DFT results

[HSE] trigonal Ra2P2S6 (space group P31m): theoretical least direct gap = 3.21 eV
[HSE] monoclinic ZnHfTa2O8 (space group C2/c): theoretical least direct gap = 5.88 eV, density = 8.75 g/cm³, energy above competing phases = -5 meV/atom
[HSE] triclinic Hf6Zr4SnO21 (space group P-1): theoretical least direct gap = 3.37 eV
[HSE06+D3] LiCu3I4 (space group Pnma): theoretical least direct gap = 3.18 eV, theoretical band gap with spin-orbit coupling = 2.95 eV, density = 5.40 g/cm³, energy above competing phases = 31 meV/atom
[HSE] monoclinic (COS)2(CO2)9 (space group Pc): theoretical least direct gap = 5.44 eV
[r²SCAN] Zr2TeO6 (space group P21/c): theoretical least direct gap = 3.71 eV
[HSE] Be3Al2N4 (space group P63/mmc): theoretical least direct gap = 6.09 eV, density = 2.99 g/cm³, energy above competing phases = 132 meV/atom
[HSE] InOF (space group Pmmn): theoretical least direct gap = 3.18 eV, theoretical band gap with spin-orbit coupling = 3.01 eV
[r²SCANh] tetragonal SrGeP2 (space group P4_12_12): theoretical least direct gap = 1.76 eV, theoretical band gap with spin-orbit coupling = 1.71 eV, density = 3.84 g/cm³, energy above competing phases = 32 meV/atom
[HSE] cubic RbBaZrNbO6 (space group F-43m): theoretical least direct gap = 3.69 eV
[HSE] GdSc3S6 (space group P63/m): theoretical least direct gap = 2.36 eV
[HSE] monoclinic Cs2Bi4O11 (space group C2/m): theoretical least direct gap = 1.72 eV